With BEEF-vdW, we obtain for TiNb5CoNi5 (#44) (remark: doubtful: it includes the strain energy of another functional's geometry) a mixing enthalpy with respect to Immm TiNb5Co6 and Immm TiNb5Ni6 of 3.951 meV/atom. With GGA-PBEsol, we obtain for TiNb5Co3Ni3 (#44) (remark: doubtful: the cell and its end members may not have kept one structure) a mixing enthalpy with respect to Immm TiNb5Co6 and Immm TiNb5Ni6 of 7.217 meV/atom.